PBEsol on HSE06 geometries predicts that Co_i in AsGa (charge +1, spin 1, about Td symmetry, nucleus: As with 4 Ga at 2.47 to 2.49 Å and 1 Co at 2.83 Å, 2.83 Å from the atom with the most spin, mean of 6 alike) (remark: the isotropic part lacks core polarization; in a test radical the isotropic part was over 25% off the all-electron value) has an isotropic hyperfine coupling to arsenic-75 of 39.9 MHz and a b(⁷⁵As) (anisotropic hf term, A∥ = a + 2b) of 5.25 MHz.